First-principles data

1. hexagonal Be3ZnRbF9 (P-6c2, No. 188): r²SCAN Bader partial charge averaged over Rb sites 0.94 e, Bader partial charge averaged over Zn sites 1.56 e, Bader partial charge averaged over Be sites 1.79 e, Bader partial charge averaged over F sites -0.87 e
2. monoclinic C16H18Br2Sn (P21, No. 4): r²SCAN+rVV10 Bader partial charge averaged over Sn sites 1.62 e, Bader partial charge averaged over C sites -0.08 e, Bader partial charge averaged over H sites 0.04 e, Bader partial charge averaged over Br sites -0.54 e